crystal & symmetry & theory & remark & photon energy at which absorption reaches 1 per μm [eV] \\
\hline
Pb$_{2}$Lu$_{2}$O$_{5}$ & P$\bar{4}$m2, no. 115 & r²SCAN with independent particles and HSE06's gap, where absorption reaches 1 per μm & by direct transitions alone, 0.50 eV above the indirect gap & 3.23 \\